Q: What does WC give for the (010) FeB-type lanthanum monosilicide surface (6.0 Å film)?
A: The work function φ is 2.73 eV.

Task: estimate the DFT-PBE result for Li₄Ag₄SO₃ in Imm2, #44.
Answer: me* 0.51 m_0

Q: What does DFT-PBEsol give for the neutral v_Ba defect in BaTlSiH in P3m1, #156 (36-atom cell)?
A: The average nearest-neighbor outward relaxation at the defect site is 0.026 Å and the max. displacement of host atoms is 0.210 Å.

Task: estimate the DFT-PBEsol result for In₂CS in P3m1, #156.
Answer: K0 75 GPa

Q: What does PET-OMAD-S (machine-learned potential) give for the (001) surface of TlCl in Fm-3m (16.3 Å film)?
A: The surface energy γ is 0.09 J/m².

Task: estimate the rVV10 result for ZrGe₂Si₃O₁₂ in P1, #1 (remark: doubtful: it includes the strain energy of another functional's geometry).
Answer: heat of formation -2.53 eV per atom

Task: estimate the DFT-PBEsol result for a (001)-oriented surface of hafnium diselenide (HfSe₂) in P2₁/c, #14 (6.5 Å film).
Answer: electron affinity (EA) 4.89 eV

Q: What does r²SCAN+rVV10 give for Mn substituting for Fe in Co2FeSi in Fm-3m (1 in 8) (remark: doubtful)?
A: The electronic DOS in a window of about ±0.4 eV centered on the Fermi energy is 0.237 states/eV per atom and the spin polarization near the Fermi level is 25.09 %.

Task: estimate the DFT-PBEsol result for SnSiO₄ in P2₁2₁2, #18.
Answer: atomic volume 9.7 A^3/atom

Task: estimate the DFT-PBEsol result for the Na_K defect in monoclinic potassium hexachlorostannate (1 in 8).
Answer: energy of substitution 0.65 eV

Q: What does PBE+D3(BJ) give for a 2D slab of TiSnSe₄ in C2/m, #12 (1 layer)?
A: The average distance from each atom to its closest neighbor is 2.600 Å, the vertical distance between the top and bottom atoms is 3.178 Å, the lattice parameter a is 3.594 Å and the unit cell dimension b is 6.551 Å.

Task: estimate the PBE0@PBE result for the (10-10) surface of Rb2LiRhCl6 in P-3m1 (11.9 Å film).
Answer: computed band gap 4.18 eV

Q: What does WC give for Ga₃Al₂P₄As in Cm, #8 (remark: doubtful: it includes the strain energy of another functional's geometry)?
A: The heat of formation is -0.45 eV per atom.

Task: estimate the PET-OMat-S (machine-learned potential) result for the (101) tetragonal thallium indium diselenide surface (7.8 Å film).
Answer: surface energy γ 0.33 J/m²

Task: estimate the DFT-PBEsol result for the (100) LiAgSe surface in P2₁, #4 (12.3 Å film).
Answer: ionization potential (IP) 4.94 eV

Task: estimate the DFT-HSE06 result for the Cd_In defect (next to 3 As and 1 Sb) in In₂AlSb₂As in P3m1, #156 (25% Cd) (remark: doubtful).
Answer: cell spin magnetic moment 0.500 μ_B and largest local spin magnetic moment μ_spin 0.140 μ_B

Q: What does DFT-PBE give for Cs2Al2S3O in R-3m?
A: The relative permittivity εr (electronic contribution, averaged over directions) is 3.706, the static refractive index n(0) averaged over directions is 1.925 and the extraordinary minus ordinary refractive index is -0.150.

Q: What does HSE03 give for the neutral v_Sn defect (6-fold site) in γ-tin nitride (28-atom cell)?
A: The computed HOMO-LUMO gap is 0.000 eV, the cell spin magnetic moment is 4 μ_B and the largest local spin magnetic moment μ_spin is 0.537 μ_B.

Task: estimate the DFT (LDA) result for the (100) β-NaFeO2-type magnesium silicon nitride surface (8.0 Å film).
Answer: electron affinity (EA) 2.97 eV

Q: What does MACE-MPA-0 (machine-learned potential) give for RuNiSi₂ in Pmn2₁, #31?
A: The Hill shear modulus is 98.24 GPa, the Hill-averaged Young's modulus is 251.5 GPa, the ν (Hill average) is 0.280, the polycrystalline longitudinal sound velocity is 6.843 km s⁻¹, the polycrystalline transverse sound velocity is 3.783 km s⁻¹ and the elastic-constant Debye temperature TD is 532.9 K.

Task: estimate the DFT-PBEsol result for the neutral v_Ge defect in SiGe in R-3m, #166 (64-atom cell, Si-rich) (remark: doubtful).
Answer: defect formation energy 3.09 eV

Task: estimate the MACE-MPA-0+D3(BJ) (machine-learned potential) result for YGaO₃ in R32, #155.
Answer: atomic volume 12.3 A^3/atom

Task: estimate the DFT-r2SCAN result for the (11-20) CdZnSeTe surface in R3m, #160 (6.5 Å film).
Answer: ionization potential (IP) 5.68 eV

Task: estimate the DFT-PBEsol result for Ti₂NbTa₂C₅ in R3m, #160.
Answer: electronic DOS in a window of about ±0.4 eV centered on the Fermi energy 0.306 states/eV per atom